{"compound": "Hf2CSn", "space_group": "R-3m", "system": "neutral Hf vacancy, 28-atom cell, from the pure elements", "method": "r²SCAN+SOC", "remark": "doubtful: it includes the strain energy of another functional's geometry", "formation energy [eV]": 2.97}
{"compound": "CaMg2PBi", "space_group": "P3m1", "system": "neutral Bi-on-P antisite defect (Bi_P), relative to the pure elements, supercell of 45 atoms", "method": "HSE06", "remark": "doubtful: it includes the strain energy of another functional's geometry", "formation energy [eV]": 0.87}
{"compound": "Rh2ZnIn2", "space_group": "P4/mbm", "system": "neutral In-site vacancy (V_In), relative to the pure elements, supercell of 30 atoms", "method": "PET-OMAD-S (machine-learned potential)", "formation energy [eV]": 2.23}
{"compound": "Hf3TiC2N2", "space_group": "C2/m", "system": "neutral Hf-site vacancy (V_Hf) (site 3 of 4), relative to the pure elements, supercell of 48 atoms", "method": "PET-MAD-S 1.6 (machine-learned potential)", "formation energy [eV]": 2.37}
{"compound": "BSe", "system": "neutral Se vacancy in a sheet, 36-atom cell, B-rich", "method": "HSE06", "remark": "doubtful: it includes the strain energy of another functional's geometry", "formation energy [eV]": 4.11}
{"compound": "Ta2Mn3Ge", "space_group": "R-3m", "system": "neutral Mn-site vacancy (V_Mn), relative to the pure elements, supercell of 24 atoms", "method": "PET-OMat-S (machine-learned potential)", "formation energy [eV]": 2.08}
{"compound": "post-perovskite sodium nickel trifluoride", "system": "neutral F-site vacancy (V_F) (site 2 of 2), relative to the pure elements, supercell of 30 atoms", "method": "r²SCAN", "remark": "not the ground state", "formation energy [eV]": 5.05}
{"compound": "HfTiNbSi6", "space_group": "Cm", "system": "neutral Si-site vacancy (V_Si) (next to 4 Hf, 4 Si and 1 Ti), relative to the pure elements, supercell of 36 atoms", "method": "r²SCAN-L", "remark": "doubtful: it includes the strain energy of another functional's geometry", "formation energy [eV]": 1.31}